First-principles data

Calculations on a neutral N vacancy defect (site 3 of 4) in HfZr2N2O3 (Cm) (32-atom cell, from the pure elements) with PET-OMAD-S (machine-learned potential) yield an E_f of 4.1 eV. With HSE06, we obtain for a neutral Ti vacancy in Zr3TiN4 (Cmmm) (32-atom cell, from the pure elements) (remark: doubtful: it includes the strain energy of another functional's geometry) an E_f of 2.6 eV. With r2SCAN+rVV10, we obtain for neutral antisite Co on the Ir sublattice in Sc2IrCo (Fm-3m) (32-atom cell, from the pure elements) an E_f of 1.8 eV. With r²SCAN, we obtain for a neutral Li interstitial in MgZn7O8 (C2) (32-atom cell, from the pure elements) an E_f of -0.2 eV. With MACE-MPA-0 (machine-learned potential), we obtain for a neutral Ta vacancy defect (next to 4 Co and 8 Ru) in Ta2Ru5Co (P4/mmm) (32-atom cell, from the pure elements) an E_f of 4.2 eV. With r2SCAN+rVV10, we obtain for a neutral In vacancy defect (next to 3 As and 1 P) in In3Ga4P4As3 (R3m) (42-atom cell, from the pure elements) an E_f of 3.0 eV. With HSE06, we obtain for a neutral Ti vacancy defect (6-fold site) in Ti10PtSb5 (I422) (32-atom cell, from the pure elements) (remark: doubtful: it includes the strain energy of another functional's geometry) an E_f of 1.9 eV. Calculations on neutral antisite Ag on the Pd sublattice in β-Mn-type Pd3Ag2S (24-atom cell, from the pure elements) with BLYP (remark: doubtful: it includes the strain energy of another functional's geometry) yield an E_f of 1.0 eV. With PBEsol, we obtain for a neutral Y vacancy defect (site 3 of 3) in Y6TaNbO14 (C2/m) (44-atom cell, from the pure elements) an E_f of 13.5 eV. Calculations on a neutral In vacancy (next to 12 Cu, 3 In and 1 Mg) in MgCu8In3 (P3m1) (36-atom cell, from the pure elements) with vdW-DF-cx (remark: doubtful: it includes the strain energy of another functional's geometry) yield an E_f of 1.4 eV. Calculations on neutral antisite Sn on the Pt sublattice (site 2 of 3) in Ca2MgPt4Sn3 (P-4m2) (30-atom cell, from the pure elements) with SevenNet-0 (machine-learned potential) yield an E_f of 1.2 eV. Calculations on a neutral In vacancy defect (site 5 of 7) in In7GaAsSb7 (P1) (48-atom cell, from the pure elements) with AM05 (remark: doubtful: it includes the strain energy of another functional's geometry) yield an E_f of 2.8 eV. Calculations on a neutral Mg vacancy defect in BaCaMg (I4mm) (27-atom cell, from the pure elements) with PET-OMat-S (machine-learned potential) yield an E_f of 0.5 eV. With r²SCAN, we obtain for neutral antisite As on the Ga sublattice (site 4 of 4) in Ga8P7As (Fmm2) (32-atom cell, from the pure elements) an E_f of 2.9 eV. With r2SCAN+D3(BJ)-ATM+SOC, we obtain for a neutral S self-interstitial in Y8GeSe3S3 (R-3m) (30-atom cell, from the pure elements) (remark: doubtful: it includes the strain energy of another functional's geometry) an E_f of -4.9 eV. Calculations on neutral antisite Pd on the Al sublattice in Pd4In3Al (R3) (32-atom cell, from the pure elements) with r²SCAN (remark: doubtful) yield an E_f of 1.5 eV. Calculations on a neutral Ni vacancy defect (site 3 of 4) in Hf2Ni9Sn (P4/mmm) (48-atom cell, from the pure elements) with PBEsol yield an E_f of 1.9 eV. With SOGGA11, we obtain for a neutral Rh vacancy defect (site 3 of 3) in RuRh2Ga3 (P-3m1) (36-atom cell, from the pure elements) (remark: doubtful: it includes the strain energy of another functional's geometry) an E_f of 1.2 eV. With r²SCAN, we obtain for a neutral Ir-on-As antisite in IrAsTe (P213) (48-atom cell, from the pure elements) an E_f of 2.8 eV. Calculations on neutral antisite Pt on the As sublattice in LaPtAs (P63/mmc) (36-atom cell, from the pure elements) with r²SCAN yield an E_f of 1.3 eV. Calculations on a neutral N vacancy defect (site 2 of 4) in Hf3Zr2CN4 (R3m) (30-atom cell, from the pure elements) with HSE06 (remark: doubtful: it includes the strain energy of another functional's geometry) yield an E_f of 3.2 eV. With r²SCAN, we obtain for a neutral Ti vacancy defect (site 2 of 3) in ZrTi3C2Se2 (P3m1) (32-atom cell, from the pure elements) an E_f of 4.2 eV. With r²SCAN, we obtain for a neutral H interstitial in MnAuO3 (P21/m) (30-atom cell, from the pure elements) (remark: not the ground state) an E_f of -0.5 eV. Calculations on a neutral Sc vacancy (next to 2 Sc, 4 Si and 8 Zn) in Sc2Zn3Si (Fmmm) (36-atom cell, from the pure elements) with r2SCAN+D3(BJ)-ATM yield an E_f of 2.8 eV.